Simulation summary

a Si_3≡Si• centre near the interface of SiO2 on Si0.75Ge0.25(001) strained to Si (0.8 Å into the Si0.75Ge0.25 from interface 2, total charge 0, reaction: Si• + H2O → Si-OH + H) was studied in HISS (remark: one path at one site in one model; the bonds that change differ from those named; the released atom ends up bonded, not free; the reactants have a lower arrangement; not checked against measurements), where its forward barrier equals 1.05 eV and its reaction energy (final less initial state) equals -0.05 eV. Within DFT-HSE06, near-interface oxygen vacancy in a-La2O3/a-HfO2 (0.5 Å into the amorphous La2O3 from interface 1, total charge +1, reaction: H in the O vacancy → the vacancy + H on a nearby anion) (remark: one path at one site in one model; not checked against measurements) is found to have a forward barrier of 3.09 eV, a reverse barrier of 0.48 eV and a reaction energy (final less initial state) of 2.61 eV. Within DFT-HSE06, an O vacancy near the interface of Hf0.5Zr0.5O2/SiO2 on Si(001) (0.9 Å into the amorphous SiO2 from interface 2, the first interface of SiO2 with Hf0.5Zr0.5O2, total charge +1, reaction: H in the O vacancy → the vacancy + H on a nearby anion) (remark: one path at one site in one model; not checked against measurements) is found to have a forward barrier of 2.88 eV, a reverse barrier of 0.74 eV and a reaction energy (final less initial state) of 2.14 eV. Within DFT-r2SCAN, a germanium dangling bond back-bonded to three germanium atoms near the interface of Al2O3 with Ge(001) (0.6 Å into the Ge from interface 2, the lower (001) face of Ge against Al2O3, total charge 0, reaction: Ge• + H2O → Ge-OH + H) (remark: one path at one site in one model; the bonds that change differ from those named; the released atom ends up bonded, not free; the start is hardly a minimum; not checked against measurements) is found to have a forward barrier of 0.00 eV. Within HISS, a C dangling bond (three Si back bonds) near the interface of SiO2 with the polar faces of 4H-SiC (0.8 Å into the 4H-SiC from interface 2, the C face, (000-1), of 4H-SiC against SiO2, total charge 0, reaction: C• + H2 → C-H + H) (remark: one path at one site in one model; the H2 is bound to the site; the released atom ends up bonded, not free; a doubtful saddle; no saddle lies above both ends; the same calculation in HSE06 missed its lab check) is found to have a forward barrier of 0.00 eV and a reverse barrier of 1.10 eV. Within DFT-r2SCAN, an O vacancy near the interface of amorphous SiO2 on rutile SnO2(101) (0.3 Å into the rutile SnO2 from interface 1, total charge +1, reaction: H in the O vacancy → the vacancy + H on a nearby anion) (remark: one path at one site in one model; not checked against measurements) is found to have a forward barrier of 0.92 eV, a reverse barrier of 0.03 eV and a reaction energy (final less initial state) of 0.89 eV. Within r²SCAN+rVV10, a near-interfacial regular Zn-O bond in model 2 of the amorphous SiO2/InGaZnO4 stack, both layers being amorphous (0.1 Å into the amorphous SiO2 from interface 1, total charge 0, reaction: Zn-O + H2 → Zn-H + H-O) (remark: one path at one site in one model; may include a change elsewhere in the stack; not checked against measurements) is found to have a forward barrier of 1.46 eV, a reverse barrier of 1.29 eV and a reaction energy (final less initial state) of 0.17 eV. Si_2O≡Si dangling bond near the Si(001)/SiO2 interface (1.2 Å into the Si from interface 1, total charge -1, reaction: Si-H → bare Si + H in a nearby bond) was studied in HISS (remark: one path at one site in one model; a carrier stays in the bands, so the reacting atoms have another charge; the same calculation in HSE06 missed its lab check), where its forward barrier equals 3.18 eV, its reverse barrier equals 0.60 eV and its reaction energy (final less initial state) equals 2.58 eV. a regular Si-O bond near the interface of orthorhombic Hf0.5Zr0.5O2(100) on amorphous SiO2 (0.6 Å into the amorphous SiO2 from interface 1, total charge 0, reaction: among the atoms of Si-O + H2O, a step that breaks Hf-O, Hf-O and O-H and forms Hf-O and O-H) was studied in RPBE (remark: one path at one site in one model; a more direct path may be much lower; not checked against measurements), where its forward barrier equals 1.98 eV and its reverse barrier equals 0.43 eV. Within HISS, an O vacancy near the interface of amorphous HfO2 on amorphous Al2O3 (0.9 Å into the amorphous HfO2 from interface 1, total charge +2, reaction: H in the O vacancy + H on a nearby anion → the vacancy + H2) (remark: one path at one site in one model; may include a change elsewhere in the stack; not checked against measurements) is found to have a forward barrier of 1.39 eV. a regular Si-O bond near the interface of Al2O3 on Si(001) (0.0 Å into the Si from interface 1, the upper (001) face of Si against Al2O3, total charge 0, reaction: Si-O + H2 → Si-H + H-O) was studied in r²SCAN+rVV10 (remark: one path at one site in one model; not checked against measurements), where its forward barrier equals 2.38 eV, its reverse barrier equals 0.52 eV and its reaction energy (final less initial state) equals 1.85 eV. Within DFT-r2SCAN, V_O near the interfaces of SiO2 on polar-terminated GaN (0.7 Å into the amorphous SiO2 from interface 1, the Ga face, (0001), of GaN against SiO2, total charge +2, reaction: H in the O vacancy + H on a nearby anion → the vacancy + H2) (remark: one path at one site in one model; the reactants have a lower arrangement; not checked against measurements) is found to have a forward barrier of 1.59 eV and a reaction energy (final less initial state) of 0.60 eV. Within DFT-HSE06, an O vacancy near the interface of GeO2 on Ge(001) (0.6 Å into the amorphous GeO2 from interface 1, total charge 0, reaction: Ge-Ge + HF → Ge-F + H-Ge) (remark: one path at one site in one model; the bonds that change differ from those named; may include a change elsewhere in the stack; not checked against measurements) is found to have a forward barrier of 1.00 eV. an O vacancy near the interface of orthorhombic HfO2(100) on amorphous SiO2 (0.7 Å into the orthorhombic HfO2 from interface 1, total charge 0, reaction: among the atoms of the O vacancy + H2, a step that breaks O-Si and forms Hf-O and Hf-H) was studied in HISS (remark: one path at one site in one model; a more direct path may be much lower; the start was held apart, and is no minimum; a doubtful saddle; no saddle lies above both ends; not checked against measurements), where its forward barrier equals 0.00 eV. Within HISS, near-interface oxygen vacancy in a-Al2O3/a-InGaZnO4 (6.6 Å into the amorphous InGaZnO4 from interface 2, total charge +2, reaction: H in the O vacancy + H on a nearby anion → the vacancy + H2) (remark: one path at one site in one model; the reactants have a lower arrangement; not checked against measurements) is found to have a forward barrier of 0.48 eV and a reaction energy (final less initial state) of -0.48 eV. Within r²SCAN+rVV10, intact In–O bond near the amorphous HfO2/amorphous In2O3 interface (0.5 Å into the amorphous In2O3 from interface 1, total charge 0, reaction: among the atoms of In-O + H2, a step that breaks In-O, In-O, In-O, In-O, In-O, In-O and H-H and forms In-O, In-O, In-O, In-H, In-H, In-O, In-O, In-O and O-H) (remark: one path at one site in one model; a more direct path may be much lower; not checked against measurements) is found to have a forward barrier of 0.84 eV and a reverse barrier of 1.50 eV.